Computed values

When a surface Hf atom (bonded to 6 O, and to C of the adsorbate; 1.6 Å below the adsorbate-free surface's top heavy atom) beside intact adsorbed (2,4-dimethylpentadienyl)(ethylcyclopentadienyl)ruthenium on (-111)-oriented monoclinic HfO2 after surface hydroxylation (2.3 × 10¹⁴ terminal and 2.3 × 10¹⁴ bridging OH groups/cm²) (0.76 nm⁻² coverage) is calculated with HSE06 ΔSCF on r2SCAN+rVV10 geometries (remark: its lab check passed, but had no case like this; less sure for a transition metal in a compound), the core-level Hf 4f7/2 binding-energy shift (relative to the substrate's own line) is 0.23 eV.